Computed values

Calculations on the etch step (*Si)2SiCl2 + HCl(g) → (*Si)SiCl3 + *SiH (HCl breaking the Si-Si back bond; once the site has reacted with 1 HCl) on Si(100)-(2×1), with one Cl on each dimer atom (1.18 nm² cell) with transition-state theory on RPBE//r2SCAN+rVV10 (remark: r2SCAN+rVV10 missed its lab check on barriers; includes the strain of a crowded layer) yield a log10 of the pseudo-first-order rate constant in s⁻¹ per free site, from the gas at 1 Torr and 25 °C of -35.8, a log10 of the pseudo-first-order rate constant in s⁻¹ per free site, from the gas at 1 Torr and 250 °C of -19.4 and a log10 of the pseudo-first-order rate constant in s⁻¹ per free site, from the gas at 1 Torr and 600 °C of -10.5. Calculations on the reaction O-H* + SiH3(NSi2H6) → O-SiH2(NSi2H6)* + H2 (first ligand exchange) on a-SiO2 with 4.1 OH/nm² (1.45 nm² cell) with transition-state theory on HSE06-D3(BJ)//r2SCAN+rVV10 (remark: r2SCAN+rVV10 missed its lab check on barriers; one patch of a glass that a learned potential made) yield a lg(r/s⁻¹) per free surface site, gas → TS, 1 Torr, 100 °C of -9.0, a lg(r/s⁻¹) per free surface site, gas → TS, 1 Torr, 200 °C of -7.2, a lg(r/s⁻¹) per free surface site, gas → TS, 1 Torr, 300 °C of -6.1, a lg(r/s⁻¹) per free surface site, gas → TS, 1 Torr, 400 °C of -5.3, a log10 of the surface reaction rate constant in s⁻¹, starting from the adsorbed state, at 100 °C of -8.1 and a log10 of the surface reaction rate constant in s⁻¹, starting from the adsorbed state, at 200 °C of -4.0.